Computed values

antiperovskite CCo3Mg, spins ferromagnetic
functional: r2SCAN
remark: doubtful: it includes the strain energy of another functional's geometry
formation energy: 0.04 eV/atom

trigonal Pt2Se6V in #164
functional: r²SCAN+rVV10
total magnetic moment per atom: 0.15 μB/atom

FeCo2 in P-3m1
functional: PBE
DOS within ~0.2 eV of E_F: 0.978 states/eV per atom
average v_F: 3.141 10⁵ m/s
degree of spin polarisation around E_F: -58.16 %
largest atomic spin magnetic moment: 2.400 Bohr magnetons

orthorhombic Mg2O3Zn in #71, +3% biaxial strain in the (001) plane
functional: PBEsol
electron band mass: 0.28 m0

trigonal C3Ge3Si5Sn in #156
functional: GFN1-xTB (tight binding)
DOS within ~0.4 eV of E_F: 0.098 states/eV per atom

Al2NP in P3m1, at 5 GPa
functional: r2SCAN
average volume per atom: 14.4 Å³ per atom

trigonal CdHgTe2 in #156, at 2 GPa
functional: Stillinger-Weber (force field)
lowest zone-center optical phonon frequency (negative if imaginary): 45.53 cm^-1

MnVP2 in P-3m1
functional: MACE-MPA-0 (machine-learned potential)
formation energy: -0.66 eV/atom

TaPt3Se8 in P2/m
functional: PBE+D3(BJ)
average volume per atom: 21.0 Å³ per atom

cubic I3PbRb in #221
functional: PET-MAD-S 1.6 (machine-learned potential)
longitudinal sound velocity v_l (polycrystalline): 2.395 km s⁻¹
transverse elastic wave velocity in the polycrystal: 1.217 km s⁻¹
elastic Debye temperature θ_D: 109.8 K

trigonal BrNNi2 in #156, at 15 GPa
functional: PET-MAD-S 1.6 (machine-learned potential)
average volume per atom: 12.6 Å³ per atom

SnGeS2 in Pmn21, +1.5% shear strain between [001] and [010]
functional: GLLB-SC
theoretical bandgap: 1.46 eV